DFT results

According to HSE06-D3(BJ)//r²SCAN+rVV10, the etch step (*O)2Si(OH)2 + HI(g) → (*O)2SiI(OH) + H2O(g) (HI replacing OH) on α-quartz SiO2(0001) with 9.7 Q2 silanols (OH groups) per nm² (in-plane supercell area: 1.44 nm2) (remark: r2SCAN+rVV10 missed its lab check on barriers; a higher saddle may lie on the way; the saddle covers only a later part of the step; the saddle covers only part of the step) has an E_a,rev (from the adsorbed products) of 0.84 eV.
At the r²SCAN+rVV10 level, the reaction BH3(g) → BH2* + H* (dissociative adsorption) at the two atoms of one dimer (bare Ge and bare Ge) on Ge0.875Sn0.125 (001) 2x1, clean, fully strained to Ge, in-plane strain −1.9% (2.56 nm² simulation cell) (remark: this method missed its lab check on barriers; one random arrangement of the alloy; other bonds change too) shows an activation energy for the back reaction of 0.11 eV.
At the rev-vdW-DF2//r²SCAN+rVV10 level, the etch step (*Si)2SiF2 + HF(g) → (*Si)SiF3 + *SiH (HF breaking the Si-Si back bond; once the site has reacted with 1 F2) on Si(111):F with one F per top Si (in-plane supercell area: 1.15 nm2) (remark: r2SCAN+rVV10 missed its lab check on barriers; an adsorbed atom starts beneath the surface; other bonds change too) shows an energy barrier for the back reaction of 2.13 eV.
According to HSE06-D3(BJ)//r²SCAN+rVV10, the reaction SiMe3(NMe2) → SiMe3* + NMe2* (dissociative adsorption) on clean (10-10) facet of wurtzite-phase ZnO (1.34 nm² simulation cell) (remark: r2SCAN+rVV10 missed its lab check on barriers; a structure isn't fully relaxed; charge probably enters the slab's conduction band, so it's sensitive to the k-mesh and method) has an activation energy for the back reaction of 0.45 eV.
According to HSE06, a regular Zn-O bond near the interface of amorphous HfO2 on amorphous InGa3Zn2O8 (0.3 Å into the amorphous HfO2 from interface 1, total charge 0, reaction: Zn-O + H2O → Zn-OH + H-O) (remark: one path at one site in one model; an end point may not be fully relaxed; the path dips below its end; not checked against measurements) has a barrier height for the reverse reaction of 0.67 eV and a ΔE = E_final − E_initial of 0.46 eV.
According to HSE06-D3(BJ)//r²SCAN+rVV10, the etch step (*Si)GeCl3 → *SiCl + GeCl2(g) (GeCl2 leaving; once the site has reacted with 2 HCl) on Si0.5Ge0.5(100)-(2×1), with one Cl on each dimer atom (at the Ge that starts bonded to Cl at 2.15, Cl at 2.16, Cl at 2.16 and Si at 2.45 Å, whose 2.16 Å bond breaks, whose 2.45 Å bond breaks, 1.22 nm² cell) (remark: r2SCAN+rVV10 missed its lab check on barriers; includes the strain of a crowded layer; may include the relief of strain in an etched pit; one random arrangement of the alloy) has a reverse barrier height measured from the adsorbed product state of 1.08 eV.
According to HSE06, a Si dangling bond (backed by two Si and one O) near the interface of SiO2 on Si0.75Ge0.25(001) strained to Si (0.7 Å into the Si0.75Ge0.25 from interface 2, total charge +1, reaction: Si-H → bare Si + H in a nearby bond) (remark: one path at one site in one model; this method missed its lab check) has a barrier height for the reverse reaction of 0.74 eV.
According to r2SCAN, a Si dangling bond (backed by three Si, a centre of the Pb family) near the interface of interface between Si2N2O and Si(001) (0.8 Å into the Si from interface 1, total charge 0, reaction: Si• + HF → Si-F + H) (remark: one path at one site in one model; the released atom ends up bonded, not free; an end point may not be fully relaxed; not checked against measurements) has a barrier height for the reverse reaction of 1.84 eV.
At the HISS level, near-interfacial V_O in an amorphous HfO2/InGaZnO4 bilayer, both layers amorphous (1.5 Å into the amorphous HfO2 from interface 2, total charge 0, reaction: the O vacancy + H2 → 2 H on its cations) (remark: one path at one site in one model; not checked against measurements) shows a barrier height for the reverse reaction of 1.28 eV.
At the HSE06 level, a Si dangling bond (backed by two C and one N) near the interface of nitrided SiO2 on 4H-SiC(11-20) (0.6 Å into the 4H-SiC from interface 2, total charge 0, reaction: Si• + H2 → Si-H + H) (remark: one path at one site in one model; the end was held apart, and is no minimum; a doubtful saddle; no saddle lies above both ends; this method missed its lab check) shows a barrier height for the reverse reaction of 0.00 eV.
At the HISS level, an O vacancy near the interface of HfO2/SiO2 on Si(001) (0.7 Å into the amorphous SiO2 from interface 1, the upper (001) face of Si against SiO2, total charge 0, reaction: Si-Si + HF → Si-F + H-Si) (remark: one path at one site in one model; an end point may not be fully relaxed; not checked against measurements) shows a barrier height for the reverse reaction of 3.13 eV.
According to r2SCAN, a trivalent silicon defect bonded to three oxygen atoms near the SiO2/Si(001) interface in model 2 (2.6 Å into the amorphous SiO2 from interface 1, total charge +1, reaction: Si-H + H on an anion → bare Si + H2) (remark: one path at one site in one model; the same calculation in HSE06 missed its lab check) has a barrier height for the reverse reaction of 0.23 eV.
According to ωB97M-V//r²SCAN+rVV10, the etch step *GaCl + HCl(g) → *GaCl-Cl + H (on 1 N) (HCl splitting its H-Cl bond) on GaN(0001), with three Cl for every four top Ga atoms (at one NGa₄ unit with initial-state N–Ga distances of 1.93, 1.94, 1.95 and 1.98 Å, lateral cell area 1.05 nm²) (remark: not checked against measurements; a higher saddle may lie on the way; a lower path may exist; the polar slab has an unscreened field; the saddle covers only a later part of the step; the saddle covers only part of the step) has an energy barrier for the back reaction of 1.13 eV.
According to r2SCAN, a threefold-coordinated Si atom with one dangling bond and three Si neighbours, near the interface between HfO2 and Si(001) (0.7 Å into the Si from interface 2, the lower (001) face of Si against HfO2, total charge +1, reaction: Si-H → bare Si + H in a nearby bond) (remark: one path at one site in one model; the atom ends bonded to another, not bare; the products have a lower arrangement; a carrier stays in the bands, so the reacting atoms have another charge; the same calculation in HSE06 missed its lab check) has a barrier height for the reverse reaction of 0.54 eV and a ΔE = E_final − E_initial of 1.32 eV.
At the HISS level, the AsGaIn≡As• defect near the interface of Al2O3 on As-ended In0.5Ga0.5As(001) (1.4 Å into the In0.5Ga0.5As from interface 2, the lower As-terminated (001) face of In0.5Ga0.5As against Al2O3, total charge +1, reaction: As-H + H in a bond of the channel → bare As + H2) (remark: one path at one site in one model; the bonds that change differ from those named; an end point may not be fully relaxed; more than one step, with one saddle converged; the path dips below its end; the products have a lower arrangement; not checked against measurements) shows a barrier height for the reverse reaction of 1.20 eV.
At the r²SCAN+rVV10 level, the etch step *InCl2 + Cl2(g) → *InCl2-Cl + Cl (on 1 As and 1 In) (Cl2 splitting its Cl-Cl bond; once the site has reacted with 2 Cl2) on clean In0.5Ga0.5As(110) surface (in-plane supercell area: 1.46 nm2) (remark: not checked against measurements; a barrierless path may exist; a lower path may exist; a surface atom is also pulled from its site; the alloy is an ordered stand-in; the reacting atom has left the lattice; the saddle may be that of another motion) shows an energy barrier for the back reaction of 1.50 eV.
At the RPBE//r²SCAN+rVV10 level, the etch step *ReO + *O → ReO2(g) (the Re is an adatom, and takes O from the terrace) on Re(0001) whose terrace holds 8.6 O atoms per nm² (in-plane supercell area: 1.05 nm2) (remark: not checked against measurements; a structure isn't fully relaxed) shows an E_a,rev (from the adsorbed products) of 0.47 eV.
At the HSE06 level, an O vacancy near the interface of amorphous Al2O3 on bixbyite In2O3(001) (5.1 Å into the amorphous Al2O3 from interface 2, total charge +1, reaction: H in the O vacancy → the vacancy + H on a nearby anion) (remark: one path at one site in one model; the products have a lower arrangement; not checked against measurements) shows a barrier height for the reverse reaction of 0.04 eV and a ΔE = E_final − E_initial of 2.43 eV.
At the ωB97M-V//r²SCAN+rVV10 level, the etch step *TiCl + HCl(g) → *TiCl-Cl + H (on 1 O) (HCl splitting its H-Cl bond; once the site has reacted with 1 HCl) on bare anatase TiO2(101) (in-plane supercell area: 1.16 nm2) (remark: not checked against measurements; a higher saddle may lie on the way; other bonds change too; the product isn't quite the equation's; the saddle covers only a later part of the step; the saddle covers only part of the step) shows an energy barrier for the back reaction of 0.62 eV.
At the LC-ωPBE level, a Ga dangling bond back-bonded to three N atoms near the interface of SiO2 on the polar faces of Al0.25Ga0.75N (0.6 Å into the Al0.25Ga0.75N from interface 1, the metal face, (0001), of Al0.25Ga0.75N against SiO2, total charge 0, reaction: Ga• + HCl → Ga-Cl + H) (remark: one path at one site in one model; the released atom ends up bonded, not free; an end point may not be fully relaxed; may include a change elsewhere in the stack; more than one step, with one saddle converged; not checked against measurements) shows a barrier height for the reverse reaction of 1.03 eV.
At the RPBE//r²SCAN+rVV10 level, the ligand transfer O* + SF4 → O-SF3* + F*, which hands F to a top In atom (originally bonded to 5 O) on bare (111) facet of bixbyite-structured In2O3 (in-plane supercell area: 1.78 nm2) (remark: not checked against measurements; a lower path may exist; other bonds change too; the ligand ends on another atom) shows an energy barrier for the back reaction of 1.84 eV.
At the HSE06 level, near-interface V_O, monoclinic HfO2(001) on amorphous SiO2 (0.7 Å into the monoclinic HfO2 from interface 1, total charge +1, reaction: H in the O vacancy → the vacancy + H on a nearby anion) (remark: one path at one site in one model; the end is hardly a minimum; not checked against measurements) shows a barrier height for the reverse reaction of 0.02 eV and a ΔE = E_final − E_initial of 3.45 eV.
At the ωB97M-V//r²SCAN+rVV10 level, the reaction GeH4(g) → GeH3* + H* (dissociative adsorption) at two neighbouring atoms of a step's edge (bare Si and bare Si) on 4H-polytype SiC, (000-1) surface with bilayer steps, remaining dangling bonds terminated by H (2.62 nm² simulation cell) (remark: r2SCAN+rVV10 missed its lab check on barriers; a barrierless path may exist; a spin crossing wasn't calculated; its electronic state is in doubt) shows an activation energy for the back reaction of 3.43 eV.
At the r2SCAN level, near-interfacial V_O in an amorphous HfO2/InGaZn4O7 bilayer, both layers amorphous (2.9 Å into the amorphous InGaZn4O7 from interface 2, total charge 0, reaction: the O vacancy + H2 → 2 H on its cations) (remark: one path at one site in one model; not checked against measurements) shows a barrier height for the reverse reaction of 1.42 eV.
At the RPBE level, a Si dangling bond (backed by two N and one O) near the interface of Si4O5N2 on Si(001) (4.1 Å into the amorphous Si4O5N2 from interface 1, total charge 0, reaction: Si-Cl + H2O → Si-OH + HCl) (remark: one path at one site in one model; an end point may not be fully relaxed; not checked against measurements) shows a barrier height for the reverse reaction of 0.84 eV.
At the r²SCAN+rVV10 level, the etch step *IrBr2 + *Br → IrBr3(g) (the Ir is an adatom, and takes Br from the terrace) on Ir(111) whose terrace holds 1.0 Br atoms per nm² (in-plane supercell area: 1.02 nm2) (remark: not checked against measurements; a higher saddle may lie on the way; the product is barely a minimum) shows an E_a,rev (from the adsorbed products) of 0.02 eV.
At the HSE06 level, a Si dangling bond (backed by two Ge and one O) near the interface of HfO2/SiO2 on Si0.75Ge0.25(001) strained to Si (0.4 Å into the Si0.75Ge0.25 from interface 4, the lower (001) face of Si0.75Ge0.25 against SiO2, total charge 0, reaction: Si-H + HF → Si-F + H2) (remark: one path at one site in one model; an end point may not be fully relaxed; the products have a lower arrangement; not checked against measurements) shows a barrier height for the reverse reaction of 2.59 eV.
According to rev-vdW-DF2//r²SCAN+rVV10, the etch step *In + *OH + HF(g) + NH3(g) → *In-F + H2O(g) + NH3(g) (HF turning OH into H2O, with NH3 as the proton's relay, with its F going to In) on amorphous InGaZnO4 with 6.9 OH per nm² (1.16 nm² cell) (remark: not checked against measurements; a barrierless path may exist; a higher saddle may lie on the way; one patch of a glass that a learned potential made; the saddle covers only a later part of the step; the saddle covers only part of the step; the surface is metastable, as it has a lower form) has an E_a,rev (from the adsorbed products) of 0.02 eV.
According to HSE06, O-vacancy defect near the interface of an amorphous SiO2 film on amorphous InGaZnO4 (model #2) (5.3 Å into the amorphous SiO2 from interface 2, total charge +1, reaction: among the atoms of Si-H-Si, a step that breaks O-Si and Si-H and forms Si-Si and O-H) (remark: one path at one site in one model; a more direct path may be much lower; an end point may not be fully relaxed; may include a change elsewhere in the stack; more than one step, with one saddle converged; the products have a lower arrangement; not checked against measurements) has a barrier height for the reverse reaction of 1.45 eV.
According to RPBE, a threefold-coordinated N with a dangling bond (bonded to two Ga and one Al) near Si3N4/Al0.25Ga0.75N interfaces on polar Al0.25Ga0.75N faces (1.0 Å into the Al0.25Ga0.75N from interface 2, the N face, (000-1), of Al0.25Ga0.75N against Si3N4, total charge 0, reaction: N• + H2 → N-H + H) (remark: one path at one site in one model; the bonds that change differ from those named; the released atom ends up bonded, not free; an end point may not be fully relaxed; more than one step, with one saddle converged; the path dips below its end; not checked against measurements) has a barrier height for the reverse reaction of 0.56 eV.
According to RPBE//r²SCAN+rVV10, the reaction SiH2* → SiH* + H* (decomposition of an adsorbed fragment; the group's H moves to a surface Si atom that is bonded to its site) bridging neighbouring atoms of two dimers in one row (Si and Si) on otherwise clean Si(001)-2×1 with one P atom substituted at the nearest equivalent top-layer site that is not bonded to the site (2.36 nm² simulation cell) (remark: r2SCAN+rVV10 missed its lab check on barriers; a structure isn't fully relaxed) has an activation energy for the back reaction of 0.80 eV.
According to HSE06, near-interface regular oxygen atom, a-Al2O3 on a-InGaZn4O7 (6.7 Å into the amorphous InGaZn4O7 from interface 2, total charge +1, reaction: O-H → H on another O, sought towards the channel's middle) (remark: one path at one site in one model; the products have a lower arrangement; not checked against measurements) has a barrier height for the reverse reaction of 0.55 eV and a ΔE = E_final − E_initial of 0.25 eV.